First-principles data

## Cu₂Cr₃SbS₈ (R3̄m), neutral S on the Cu site, 28-atom cell, from the pure elements
DFT-HSE06 results
remark: doubtful: it includes the strain energy of another functional's geometry
energy of formation: 3.58 eV

## Ca₄NBiSe (Cmcm), neutral Bi on the Se site, 28-atom cell, from the pure elements
DFT-PBEsol results
energy of formation: 2.21 eV

## Ta₅B₂P (Fmmm), neutral Ta monovacancy (9-fold site), 32-atom cell, from the pure elements
DFT-HSE06 results
remark: doubtful: it includes the strain energy of another functional's geometry
energy of formation: 4.88 eV

## ScHf₃N₂ (P3̄m1), neutral Sc on the Hf site, 36-atom cell, from the pure elements
MACE-MPA-0 (machine-learned potential) results
energy of formation: 0.02 eV

## ScGaAlN₃ (Cmc2₁), neutral Ga on the Sc site, 24-atom cell, from the pure elements
DFT-PBEsol results
energy of formation: 2.56 eV

## Ga₅Al₂Sb₇ (P1), neutral Sb monovacancy (site 3 of 4), 28-atom cell, from the pure elements
r²SCAN-L results
remark: doubtful: it includes the strain energy of another functional's geometry
energy of formation: 3.20 eV

## In₂Al₄AsSb₅ (P1), neutral Al monovacancy (site 3 of 4), 24-atom cell, from the pure elements
DFT-HSE06 results
remark: doubtful: it includes the strain energy of another functional's geometry
energy of formation: 3.20 eV

## In4N2PAs (P-42m), neutral In vacancy, 32-atom cell, from the pure elements
DFT-r2SCAN results
energy of formation: 3.23 eV